Compound  Space group  Method  Formation energy [eV/atom]  observed
ZrNbAl  I4/mmm  DFT (r2SCAN)  -0.34  -
CeEuV₂O₈  I-4m2  DFT (r2SCAN)  -3.16  -
YCu₅Al₇  Imm2  DFT (r2SCAN)  -0.38  -
Sr₂Pd₄Ga₃Bi  P-4m2  DFT (r2SCAN)  -0.70  -
Zr₂Ta₃Fe  P6₃/mmc  DFT (r2SCAN)  -0.03  -
alpha-V₂O₅  -  r2SCAN+rVV10  -2.49  formation enthalpy -373 kcal/mol (298 K)
cuprosklodowskite (CuU₂Si₂O₁₀(OH)₂·6H₂O)  -  r2SCAN+U  -1.89  -
Rb₂UO₂I₄  C2/m  r2SCAN+rVV10  -1.95  -
C24H24BN  I-42m  r2SCAN+rVV10  -0.02  -
MoAlGe  P3₂12  DFT (r2SCAN)  -0.27  -
Ca2Ru3O8  C2/m  DFT (r2SCAN)  -1.84  -
CrPt6In  P4/mmm  DFT (r2SCAN)  -0.38  -